First-principles data

rock-salt BaTe (space group Fm-3m), +2% biaxial strain in the (110) plane, other dimensions held by DFT (PBEsol) => hole effective mass (harmonic mean over directions) 0.376 mₑ, strain energy E_s 7.129 meV per atom, average of the two in-plane principal stresses (tension taken as positive) 1.370 GPa
rutile GeO2 (space group P42/mnm), at 3 GPa by DFT (PBE) => hole effective mass (harmonic mean over directions) 1.313 mₑ
Zn₂STe (space group P4̄m2, tetragonal), +2.4% equibiaxial strain in (001) by optB86b-vdW => hole effective mass (harmonic mean over directions) 0.237 mₑ
Al₂ScInN₄ (space group P4mm, tetragonal) by DFT (PBEsol) (remark: doubtful) => hole effective mass (harmonic mean over directions) 0.542 mₑ
GaBP₂ (space group P3m1, trigonal) by WC (remark: doubtful: the gap is so narrow that the bands may be inverted) => hole effective mass (harmonic mean over directions) 0.319 mₑ
β-carborundum, under 20 GPa pressure by DFT (PBE) => hole effective mass (harmonic mean over directions) 0.511 mₑ [experiment: SiC (3C, F-43m) at ambient pressure: hole mass = 0.45 m_e]
Al2GaN3 (space group I4/mmm) by rev-vdW-DF2 => hole effective mass (harmonic mean over directions) 0.729 mₑ
rock-salt barium sulphide (space group Fm3̄m, cubic) by DFT (PBEsol) => hole effective mass (harmonic mean over directions) 0.550 mₑ, isotropic shear modulus μ (Hill approximation) 26.08 GPa, polycrystalline Young's modulus (Hill) 65.95 GPa, elastic stiffness coefficient c11 104.8 GPa, elastic stiffness coefficient c12 17.61 GPa
zinc-blende BP (space group F-43m), +2.25% shear strain between [110] and [001] by optB88-vdW => hole effective mass (harmonic mean over directions) 0.307 mₑ, strain energy E_s 3.356 meV per atom, stress in shear 3.973 GPa
rock-salt lithium chloride by DFT (PBEsol) (remark: doubtful) => hole effective mass (harmonic mean over directions) 1.108 mₑ
zinc-blende ZnO, under 6 GPa pressure by revPBE+D3(BJ) => hole effective mass (harmonic mean over directions) 0.433 mₑ [experiment: ZnO (wurtzite, P63mc) at ambient pressure: hole mass = 0.59 m_e]
rock-salt CaO (space group Fm-3m) by GLLB-SC => hole effective mass (harmonic mean over directions) 0.815 mₑ
half-Heusler TiNiGe (space group F4̄3m, cubic), under 3 GPa pressure by DFT (LDA) => hole effective mass (harmonic mean over directions) 0.885 mₑ
InAl₂Sb₃ (space group I4̄m2, tetragonal) by DFT (LDA) => hole effective mass (harmonic mean over directions) 0.106 mₑ
zinc-blende cadmium(II) sulfide (space group F4̄3m, cubic) by GLLB-SC => hole effective mass (harmonic mean over directions) 0.380 mₑ [experiment: CdS (P63mc): hole mass = 0.8 m_e (300 K)]
YScAlN₃ (space group P3m1, trigonal) by DFT (PBE) => hole effective mass (harmonic mean over directions) 0.429 mₑ